Computed values

1. wurtzite GaN (space group P63mc), Cu-on-Ga substitution (CuGa), charge -1, spin 1/2, about Cs symmetry, nucleus: N with 3 Ga at 1.90 to 1.92 Å and 1 Cu at 2.04 Å, 2.04 Å from the atom with the most spin, mean of 2 alike: PBEsol on HSE06 geometries (remark: not a gapped ground state in this method) ¹⁴N isotropic hyperfine coupling constant 3.94 MHz, axial part b of the ¹⁴N hyperfine interaction (A∥ = a_iso + 2b) 2.71 MHz, ¹⁴N NQCC -0.96 MHz, Voronoi spin population of the atom 0.062 electrons
2. reaction Al(Me-amd)* → Al* + Me-amd* on Ru(10-15), Me-amd: N,N'-dimethylacetamidinate: RPBE//rev-vdW-DF2 (remark: this method puts whole depositions too far uphill) reaction energy at infinite separation of the adsorbed species -0.31 eV
3. CH3CH(a) → CH3C(a) + H(a) on the Cu(111) facet: harmonic transition-state theory on optB88-vdW//rev-vdW-DF2 (remark: the same calculation in rev-vdW-DF2 missed its lab check on barriers) log₁₀ of the forward rate constant kf (s⁻¹) at 200 °C 5.5, log₁₀ of the forward rate constant kf (s⁻¹) at 300 °C 6.8, log₁₀ of the forward rate constant kf (s⁻¹) at 400 °C 7.7, lg(k_rev/s⁻¹) at 300 °C, site-normalised, unit coverages 7.8
4. N occupying the oxygen site in underdense a-InGaZnO4 (ρ = 5.53 g cm⁻³), at an O site originally bonded to Zn at 1.96 Å, In at 2.05 Å, In at 2.07 Å: HSE06 hybrid DFT (remark: a learned potential made the glass; not checked against measurements, and a related check on crystals missed; one site in one model) energy of the oxygen vacancy filling reaction with half a molecule of N2 (defect charge 0 unfilled and -1 filled, Fermi level at the conduction band minimum, negative if favoured) 0.57 eV, energy of the oxygen vacancy filling reaction with half a molecule of N2 (defect charge +2 unfilled and -1 filled, Fermi level at the conduction band minimum, negative if favoured) -0.39 eV